{"compound": "Mg2RhAl6", "space_group": "P-3m1", "method": "DFT-r2SCAN", "wavelength of the dip in reflectivity [nm]": 570, "reflectance at the dip [%]": 62}
{"compound": "La4ZnAl3", "space_group": "R-3m", "method": "DFT-r2SCAN", "wavelength of the dip in reflectivity [nm]": 610, "reflectance at the dip [%]": 56}
{"compound": "FePdAu2", "space_group": "P4/mmm", "method": "DFT-r2SCAN", "wavelength of the dip in reflectivity [nm]": 500, "reflectance at the dip [%]": 56}
{"compound": "YTa3C4", "space_group": "Cmmm", "method": "DFT-r2SCAN", "wavelength of the dip in reflectivity [nm]": 600, "reflectance at the dip [%]": 30}